Simulation summary

Compound, Space group, Case, Method, Remark, Result
CrCu6O8, Fm-3m, "neutral interstitial H, 30-atom cell", GGA-PBEsol, -, largest displacement magnitude among host-lattice atoms 0.508 Å
GaInNAs, Cm, "(010) facet, 9.2 Å film", rev-vdW-DF2, doubtful: it includes the strain energy of another functional's geometry, surface energy 0.33 J/m²
Bi6AuPd, R-3, "(11-20) facet, 3.5 Å film", r²SCAN, -, surface energy 0.43 J/m²
Ga8Te3Se4S, P1, "As incorporated on the Se sublattice (site 3 of 4), 1 in 8", rVV10, doubtful, substitution energy E_sub 1.13 eV
Al5Mo, P6_322, "Nb incorporated on the Al sublattice (site 2 of 3), 1 in 40", r²SCAN+SOC, -, average DOS within approximately ±0.4 eV of the Fermi level 0.234 states/eV per atom
Al2CoLaMg, P4/mmm, "Pt incorporated on the Co sublattice, 1 in 8", r²SCAN, -, average DOS within approximately ±0.4 eV of the Fermi level 0.396 states/eV per atom
Y3Au2Zn, P4/mmm, -, GGA-PBEsol, -, average DOS within approximately ±0.2 eV of the Fermi level 0.697 states/eV per atom; polycrystalline shear modulus in the Voigt-Reuss-Hill approximation 35.93 GPa; VRH Young's modulus 94.37 GPa; c11 122.5 GPa; c12 66.97 GPa; c13 64.07 GPa
BiSr4Te2Br, I4/mmm, "(100) facet, 16.4 Å film", r²SCAN+D3(BJ)-ATM, -, E_vac − E_CBM 2.36 eV
AuFe3O, Cmcm, -, HSE, -, average DOS within approximately ±0.4 eV of the Fermi level 0.222 states/eV per atom; spin polarisation near the Fermi level -25.28 %; maximum local spin moment 3.513 μB
Al2GaC, P6_3/mmc, "Si incorporated on the Ga sublattice, 25% Si", HSE, -, average DOS within approximately ±0.4 eV of the Fermi level 0.155 states/eV per atom
CoCr8, I4/mmm, -, GGA-PBEsol, -, ρ_calc 7.891 g/cm^3; average nearest-neighbour interatomic distance 2.416 Å; cell parameter a 8.419 Å; c 2.820 Å; average distance from Cr to its 12 nearest neighbors 2.555 Å
La3CaSe4, Cmmm, "I incorporated on the Se sublattice (next to 2 Ca and 4 La), 1 in 16", GGA-PBEsol, -, substitution energy E_sub 1.65 eV